Simulation summary

| compound | case | functional | remark | NQCC C_Q for ¹⁷O [MHz] |
|---|---|---|---|---|
| low-density a-InGaZnO4 (ρ = 5.53 g/cm³) | O atom (bonded to 1 In, 1 Ga and 1 Zn at 1.85 to 2.08 Å), sample 4, generated by quenching, no defect introduced | r2SCAN with semicore states | such values missed their lab check; a learned potential made the glass | 3.70 |